La<sub>2</sub>Pt<sub>3</sub>AuSn<sub>2</sub>Si<sub>2</sub> (C2); GGA-PBE; D(E) averaged from about 0.4 eV below to about 0.4 eV above E<sub>F</sub> 0.483 states/eV per atom
Si<sub>13</sub>C<sub>3</sub> (Pm), neutral silicon-site vacancy (site 4 of 13), 32-atom cell; GGA-PBE; D(E) averaged from about 0.4 eV below to about 0.4 eV above E<sub>F</sub> 0.170 states/eV per atom